First-principles data

InAlP2 (P-4m2) with Be on 6.25% of the In sites (6.8×10²⁰ cm⁻³), ordered alloy, periodic array of neutral dopants, at the undoped r2SCAN lattice
functional: r2SCAN
remark: the same calculation in HSE06 missed its lab check
rigid-band optical mass change on switching on spin-orbit coupling (undoped host at the same hole concentration): 3 %